Within r²SCAN, Ba2LiAg3Sn4 (P-4m2, tetragonal) is found to have a N(E) within ~0.2 eV of E_F of 0.517 states/eV per atom. Within HISS+SOC, CuAuBi2Te6 (Cm) (+2.4% uniaxial strain along [001], other dimensions held) (remark: doubtful: the gap is so narrow that the bands may be crossed or inverted) is found to have a calculated minimum direct band gap of 0.138 eV. YRh2GaPb (P4/nmm) was studied in GGA-PBEsol, where its crystal density equals 9.697 g/cm^3, its mean nearest-neighbor separation equals 2.678 Å, its cell parameter a equals 4.157 Å, its length of lattice vector c equals 11.33 Å and its average Pb-site bond length (5 nearest neighbors) equals 2.643 Å. Zr4SiN5 (R-3m, rhombohedral) was studied in rMS-RPBEl (remark: doubtful), where its N(E) within ~0.2 eV of E_F equals 0.360 states/eV per atom. Within PET-OMat-S (machine-learned potential), SrMnSb2 (P4/nmm, tetragonal) is found to have an E_f of -0.4 eV/atom. Within r2SCAN+rVV10, Li6Cu2In (Immm, orthorhombic) (remark: doubtful: it includes the strain energy of another functional's geometry) is found to have an E_f of -0.1 eV/atom. Within HSE03, Ca3Mg2Cu2As4 (P-3m1, trigonal) is found to have a calculated minimum direct band gap of 1.307 eV and a median optical transition energy of 3.964 eV. CoCu3 (Pmmn) was studied in GGA-PBEsol (remark: not the ground state), where its crystal density equals 9.336 g/cm^3, its mean nearest-neighbor separation equals 2.483 Å, its cell parameter a equals 4.097 Å, its b-axis length equals 5.047 Å, its length of lattice vector c equals 4.293 Å and its average Cu-site bond length (12 nearest neighbors) equals 2.504 Å.